Formula, Space group, System, Theory, Remark, E_f [eV/atom]
PtCo2Cu2Al5, C2/m, -, DFT-LDA, doubtful: it includes the strain energy of another functional's geometry, -0.52
V2Pt6B, Fm-3m, -, GAM, -, -0.30
Au2CoSn, P4/mmm, -, optB88-vdW, doubtful: it includes the strain energy of another functional's geometry, 0.30
SrMgO4, C2, -, DFT-LDA, doubtful: it includes the strain energy of another functional's geometry, -2.00
WSSe, P3m1, -, HSE06+D3(BJ), doubtful: it includes the strain energy of another functional's geometry, -0.78
Pb4MgSe3Te2, R-3m, -, r2SCAN meta-GGA, -, -0.71
Mg4ZnSeTe4, I-4m2, -, vdW-DF2, -, -1.00
Pb2CdS3, I4/mmm, -, SevenNet-0 (machine-learned potential), -, -0.53
Hf3Sb2, R-3m, -, MACE-MPA-0 (machine-learned potential), -, -0.31
Y6ScGaN8, P2/m, -, revTPSS, -, -1.56
Co2Pd2SbAs, P4mm, -, HSE06 hybrid DFT, -, -0.20
ScAlO3, R-3c, -, GGA-PBEsol, -, -3.30
Tl2LiAlH6, Fm-3m, -, HSE06 hybrid DFT, -, 0.04
Ga2Al2BAs5, P1, ordered P1 structure with 53% unlike-atom pairs, HSE06 hybrid DFT, -, -0.37
Cu2Li2MoO4, C2/m, -, GGA-PBEsol, -, -1.23
LaNi2N4, I41/a, -, r2SCAN meta-GGA, -, 0.24